Calculated properties

r²SCAN+rVV10 gives (NH3OH)3PO4 [R3c, rhombohedral] an in-plane (ab) electron effective mass of 2.9 m_0 and an electron effective mass along c of 0.74 m_0. DFT (r2SCAN) gives Ag2Se2O7 [P21/c, monoclinic] a me*[010] of 0.41 m_0, an electron effective mass at 6° from [101] of 0.42 m_0 and an electron effective mass at 15° from [10−1] of 0.48 m_0. r²SCAN+rVV10 predicts that C7H14O6 [C2] has a me*[010] of 1.6 m_0, an electron effective mass along [100] of 5.8 m_0 and an effective mass of electrons along the ab-plane normal of 18 m_0. DFT (r2SCAN) gives NaMgP [P4/nmm, tetragonal] an in-plane (ab) electron effective mass of 0.28 m_0 and an electron effective mass along c of 0.91 m_0.